Computed values

According to r²SCAN+rVV10, a C atom (in CF2; bonded to 2 F, and to Si and Ge of the surface) of reacted CF2 (inserted into a surface Ge-Si bond) on (2×1)-reconstructed Si₀.₅Ge₀.₅(100) with each dimer atom capped by a single H (adsorbed at an areal density of 0.82/nm²) (remark: one random arrangement of the alloy; other products may be lower) has a r(C-F) of 1.39 Å, a bond length between adsorbate C and surface Si of 1.94 Å, a bond length between adsorbate C and surface Ge of 2.03 Å and a height h above the top non-H atom of the adsorbate-free slab of 1.0 Å.